1. Al5W (P6_322), J ∥ [-12-10] on (10-11), single crystal, Fuchs-Sondheimer-type diffuse surfaces with p = 0: r2SCAN + a Boltzmann size-effect model (remark: not checked against measurements; its bulk resistivity comes from a calculation that missed its lab check) square-wire resistivity at 295 K and 5 nm linewidth 48.9 μΩ·cm, square-wire resistivity at 295 K and 10 nm linewidth 29.9 μΩ·cm, square-wire resistivity at 295 K and 20 nm linewidth 20.0 μΩ·cm
2. Ni2In3 (P-3m1), averaged over orientations, single crystal with fully diffuse surfaces: r2SCAN + a Boltzmann size-effect model (remark: not checked against measurements; its bulk resistivity comes from a calculation that missed its lab check) square-wire resistivity at 295 K and 5 nm linewidth 38.0 μΩ·cm, square-wire resistivity at 295 K and 10 nm linewidth 22.8 μΩ·cm, square-wire resistivity at 295 K and 20 nm linewidth 15.0 μΩ·cm, square-wire resistivity at 295 K and 50 nm linewidth 10.2 μΩ·cm
3. Rh3W (P6_3/mmc), no grain boundaries, completely diffuse surface scattering, orientation average: PBEsol + a Boltzmann size-effect model (remark: not checked against measurements; its bulk resistivity comes from a calculation that missed its lab check) square-wire resistivity at 295 K and 5 nm linewidth 41.5 μΩ·cm, square-wire resistivity at 295 K and 10 nm linewidth 30.3 μΩ·cm, square-wire resistivity at 295 K and 20 nm linewidth 24.6 μΩ·cm, square-wire resistivity at 295 K and 50 nm linewidth 21.2 μΩ·cm
4. Li5N3Ni3 (P-62m), single-crystalline, (11-20) top surface, in-plane current with I ⟂ [0001], specularity parameter p = 0 at all surfaces: r2SCAN + a Boltzmann size-effect model (remark: not checked against measurements; its bulk resistivity comes from a calculation that missed its lab check) square-wire resistivity at 295 K and 5 nm linewidth 855 μΩ·cm, square-wire resistivity at 295 K and 10 nm linewidth 445 μΩ·cm, square-wire resistivity at 295 K and 20 nm linewidth 240 μΩ·cm
5. lithium-intercalated graphite (C6Li), no grain boundaries, completely diffuse surface scattering, orientation average: RPBE + a Boltzmann size-effect model (remark: not checked against measurements; its bulk resistivity comes from a calculation that missed its lab check) square-wire resistivity at 295 K and 5 nm linewidth 75.5 μΩ·cm, square-wire resistivity at 295 K and 10 nm linewidth 44.2 μΩ·cm, square-wire resistivity at 295 K and 20 nm linewidth 28.0 μΩ·cm, square-wire resistivity at 295 K and 50 nm linewidth 17.8 μΩ·cm
6. AlCu3 (Pmmn), (001) top surface, in-plane current perpendicular to [100], single crystal, fully diffuse surfaces, setting with a < b: r2SCAN + a Boltzmann size-effect model (remark: not checked against measurements; its bulk resistivity comes from a calculation that missed its lab check) square-wire resistivity at 295 K and 5 nm linewidth 20.9 μΩ·cm, square-wire resistivity at 295 K and 10 nm linewidth 13.3 μΩ·cm, square-wire resistivity at 295 K and 20 nm linewidth 9.28 μΩ·cm
7. MoPt (Pmma), averaged over orientations, single crystal with fully diffuse surfaces: PBEsol + a Boltzmann size-effect model (remark: not checked against measurements; its bulk resistivity comes from a calculation that missed its lab check) square-wire resistivity at 295 K and 5 nm linewidth 47.2 μΩ·cm, square-wire resistivity at 295 K and 10 nm linewidth 35.1 μΩ·cm, square-wire resistivity at 295 K and 20 nm linewidth 29.0 μΩ·cm, square-wire resistivity at 295 K and 50 nm linewidth 25.5 μΩ·cm
8. Ti2AlN (P63/mmc), (10-10) top surface, current along [-12-10], single crystal with fully diffuse surfaces: r2SCAN + a Boltzmann size-effect model (remark: not checked against measurements; its bulk resistivity comes from a calculation that missed its lab check) square-wire resistivity at 295 K and 5 nm linewidth 36.4 μΩ·cm, square-wire resistivity at 295 K and 10 nm linewidth 26.0 μΩ·cm, square-wire resistivity at 295 K and 20 nm linewidth 20.6 μΩ·cm
9. AlB2 (P6/mmm), averaged over orientations, single crystal with fully diffuse surfaces: RPBE + a Boltzmann size-effect model (remark: not checked against measurements; its bulk resistivity comes from a calculation that missed its lab check) square-wire resistivity at 295 K and 5 nm linewidth 22.9 μΩ·cm, square-wire resistivity at 295 K and 10 nm linewidth 13.5 μΩ·cm, square-wire resistivity at 295 K and 20 nm linewidth 8.65 μΩ·cm, square-wire resistivity at 295 K and 50 nm linewidth 5.70 μΩ·cm
10. Al5Mo (R-3c), single-crystalline, (11-20) top surface, in-plane current with I ⟂ [1-100], specularity parameter p = 0 at all surfaces: r2SCAN + a Boltzmann size-effect model (remark: not checked against measurements; its bulk resistivity comes from a calculation that missed its lab check) square-wire resistivity at 295 K and 5 nm linewidth 61.6 μΩ·cm, square-wire resistivity at 295 K and 10 nm linewidth 40.9 μΩ·cm, square-wire resistivity at 295 K and 20 nm linewidth 29.8 μΩ·cm
11. CrB-type AlZr (Cmcm), single-crystalline, (001) top surface, in-plane current with I ⟂ [100], specularity parameter p = 0 at all surfaces: r2SCAN + a Boltzmann size-effect model (remark: not checked against measurements; its bulk resistivity comes from a calculation that missed its lab check) square-wire resistivity at 295 K and 5 nm linewidth 100 μΩ·cm, square-wire resistivity at 295 K and 10 nm linewidth 73.7 μΩ·cm, square-wire resistivity at 295 K and 20 nm linewidth 61.0 μΩ·cm
12. ZrNi2Al5 (I4/mmm), averaged over orientations, single crystal with fully diffuse surfaces: r2SCAN + a Boltzmann size-effect model (remark: not checked against measurements; its bulk resistivity comes from a calculation that missed its lab check) square-wire resistivity at 295 K and 5 nm linewidth 59.8 μΩ·cm, square-wire resistivity at 295 K and 10 nm linewidth 37.9 μΩ·cm, square-wire resistivity at 295 K and 20 nm linewidth 26.7 μΩ·cm, square-wire resistivity at 295 K and 50 nm linewidth 20.0 μΩ·cm